Computed values

With HSE06, we obtain for a complex of a Zn substitutional and a F interstitial in silicon-I (most stable configuration of each charge state) (remark: it may have changed its form) a transition level above the valence band top at -2% biaxial strain in the (001) plane in the most favourable orientation (0/-1) of 0.360 eV.